Within PBEsol on HSE06 geometries, Nb on Hf's site next to Sr on Hf's site in monoclinic HfO2 [P21/c] (charge -2, spin 1/2, about C1 symmetry, nucleus: Hf with 7 O at 2.04 to 2.25 Å, 3.55 Å from the atom with the most spin) is found to have a net unpaired spin inside the atomic Voronoi polyhedron of 0.003 electrons.
Ru at an interstitial site in 4H-silicon carbide [P63mc] (4H polytype, charge -1, spin 1/2, about C1 symmetry, nucleus: Si with 4 C at 1.86 to 2.01 Å and 1 Ru at 2.28 Å, 2.28 Å from the atom with the most spin) was studied in DD-PBE0 on HSE06 geometries, where its net unpaired spin inside the atomic Voronoi polyhedron equals 0.009 electrons.